Simulation summary

Within r²SCAN+rVV10, a Pca2_1 HfO₂ (011) slab in vacuum (8 cation layers) (top and bottom surfaces each with 1 adsorbed H₂O per 37 Å² cell, polar direction c) (remark: not checked against measurements) is found to have a ratio of mid-film to bulk polar displacement along the bulk polar direction of 67 %, an abs. IP polar displacement, cations vs. anions, film center of 0.200 Å and a polar displacement of cations relative to anions at the film center, toward the positive surface of 0.072 Å.
a free-standing (010) film of 6 cation layers cut from polar orthorhombic (Pca21) ZrO2 (polar axis c, with 1 × (O replaced by NH) on each face per 27 Å² cell) was studied in r²SCAN+rVV10 (remark: not checked against measurements), where its ratio of mid-film to bulk polar displacement along the bulk polar direction equals 90 %, its abs. IP polar displacement, cations vs. anions, film center equals 0.267 Å and its magnitude of the out-of-plane cation off-centering relative to the anions at the slab center equals 0.000 Å.
a Pca2_1 Hf₀.₅Zr₀.₅O₂ (100) slab in vacuum (6 cation layers) (polar axis [001], Hf planes alternating with Zr planes, O → 2 F substitution at a coverage of 1 per 26 Å² on each surface) was studied in r²SCAN+rVV10 (remark: not checked against measurements), where its ratio of mid-film to bulk polar displacement along the bulk polar direction equals 94 %, its abs. IP polar displacement, cations vs. anions, film center equals 0.272 Å and its polar displacement of cations relative to anions at the film center, toward the positive surface equals 0.006 Å.